Computed values

1. Ga vacancy near the interface between HfO2 and GaN(0001), depth 0.9 Å in GaN, interface 1 = Ga-polar (0001) GaN meeting HfO2, 3 N + 1 O nearest neighbours: HISS (remark: one site in one model; the defect moves or rebonds away from this site; includes a wider rearrangement of the stack; not converged with the cell's size; the same calculation in HSE06 missed its lab check) transition level above valence band of GaN (+4/+3) 1.32 eV, transition level above valence band of GaN (+3/+2) 2.33 eV, transition level above valence band of GaN (+2/+1) 1.78 eV, transition level above valence band of GaN (+1/-2) 2.34 eV
2. nitrogen vacancy near the SiO2/GaN(1-100) interface, GaN side of interface 1, depth 1.7 Å, 4 Ga first neighbours: TASK (remark: one site in one model; one charge is only metastable; the same calculation in HSE06 missed its lab check) transition level above valence band of GaN (-2/-3) 4.18 eV